Simulation summary

Task: estimate the DFT (r2SCAN) result for monoclinic Ag2ZnIn2S5 in Cm, no. 8.
Answer: zz component of the Zn electric-field-gradient tensor in its principal axis system 3.26 ×10²¹ V/m², Zn quadrupolar asymmetry parameter ηQ 0.97, unsigned quadrupole coupling constant (QCC) of Zn 9.62 MHz and frequency of the uppermost Zn NQR line 2.56 MHz

Q: What does hybrid DFT (HSE06) give for orthorhombic PbCdCoO4 in Imma, no. 74?
A: The max abs(m) in Co atomic spheres is 2.65 μB.

Q: What does r2SCAN+rVV10 give for La3Au3Sb4 in I-43d?
A: The Sb 5s electron count per atom (filled states) is 1.6, the band center ε_5s − E_VBM of occupied Sb states is -8.98 eV, the Sb 5p electron count per atom (filled states) is 3.7 and the band center ε_5p − E_VBM of occupied Sb states is -2.29 eV.

Q: What does r2SCAN shifted to the HSE06 gap give for Na2TmReN4 in Pmn21 (remark: 4f levels left out)?
A: The optical absorption edge at 1 μm⁻¹ (direct transitions only) is 3.74 eV, the computed blueshift of the absorption onset from the bandgap is 0.05 eV, the optical absorption edge at 10 μm⁻¹ (direct transitions only) is 3.90 eV, the optical absorption coefficient for vertical transitions at a wavelength of 589 nm is 0.00 per μm and the ideal solar conversion efficiency of a 0.5 micron thick PV cell without phonon-assisted absorption is 0.4 %.

Task: estimate the hybrid DFT (HSE06) result for rhombohedral Rb3Li3As2 in R-3m, no. 166.
Answer: computed bandgap 1.52 eV

Task: estimate the DFT (r2SCAN) result for orthorhombic ZrTiRu in Cmcm, no. 63.
Answer: ρ × λ (worst axis) 21.3 ×10⁻¹⁶ Ω m²

Task: estimate the hybrid DFT (HSE06) result for SrLuAgS3 in C2/m.
Answer: computed min. direct gap 1.86 eV and computed electronic band gap Eg with SOC included 1.81 eV

Task: estimate the DFT (r2SCAN) result for LaAu4In in F-43m.
Answer: interband contribution to ε2 at 0.5 eV 9.7, interband contribution to ε2 at 0.75 eV 117, interband contribution to ε2 at 1 eV 75, interband contribution to ε2 at 1.25 eV 53, interband contribution to ε2 at 1.5 eV 53 and interband contribution to ε2 at 2 eV 19